Calculated properties

When titanium-site vanadium in tetragonal STO (I4/mcm) (on 1 of 8 sublattice sites) is calculated with DFT-PBEsol, the substitution energy E<sub>sub</sub> is 2.21 eV. We ran MACE-MPA-0 (machine-learned potential) on Sb substituting for Sn (site 1 of 2) in Sn3GeO8 (Immm) (1 in 6) and found that its substitution energy E<sub>sub</sub> is 0.98 eV. We ran DFT-PBE on aluminum-site lead (PbAl) (site 2 of 2) in defect chalcopyrite Al<sub>2</sub>CdTe<sub>4</sub> (on 1 of 10 sublattice sites) and found that its substitution energy E<sub>sub</sub> is 1.24 eV. When antimony-site selenium (SeSb) in cubic antiperovskite Ca<sub>3</sub>NSb (on 1 of 7 sublattice sites) is calculated with SevenNet-l3i5 (machine-learned potential), the substitution energy E<sub>sub</sub> is -0.66 eV. When chlorine-site selenium (SeCl) (9-fold site) in ordered Ba<sub>0.5</sub>Sr<sub>0.5</sub>FCl (Imma) (on 1 of 8 sublattice sites) is calculated with PBE+D3 (remark: doubtful: it includes the strain energy of another functional's geometry), the substitution energy E<sub>sub</sub> is 3.50 eV. When nickel on a lattice site (NiMo) in Mo (molybdenum) (Im-3m) (on 1 of 32 sublattice sites) is calculated with DFT (LDA) (remark: doubtful: it includes the strain energy of another functional's geometry), the substitution energy E<sub>sub</sub> is 0.80 eV. When Co substituting for Zn in Mg3ZnN (R-3m) (1 in 7) is calculated with DFT-PBE, the substitution energy E<sub>sub</sub> is 1.31 eV. We ran DFT-r2SCAN on S substituting for Se (4-fold site) in Ti3Se4 (P63/m) (1 in 16) and found that its substitution energy E<sub>sub</sub> is -0.43 eV. When titanium-site vanadium (site 2 of 3) in Al<sub>9</sub>Nb<sub>3</sub>Ti<sub>4</sub> (P4/mmm) (on 1 of 8 sublattice sites) is calculated with optB88-vdW (remark: doubtful: it includes the strain energy of another functional's geometry), the substitution energy E<sub>sub</sub> is 0.45 eV. We ran PET-MAD-S 1.6 (machine-learned potential) on a bismuth-for-iridium substitution in rutile-type IrO<sub>2</sub> (sublattice concentration 1/8) and found that its substitution energy E<sub>sub</sub> is 0.77 eV. We ran DFT-PBEsol on oxygen-site nitrogen (NO) in alpha-quartz silica (P3<sub>1</sub>21) (on 1 of 18 sublattice sites) and found that its substitution energy E<sub>sub</sub> is 5.28 eV. We ran DFT-PBE on tin-site antimony (SbSn) in SnS<sub>2</sub> (tin disulfide) (I4<sub>1</sub>/amd) (on 1 of 8 sublattice sites) and found that its substitution energy E<sub>sub</sub> is 0.92 eV.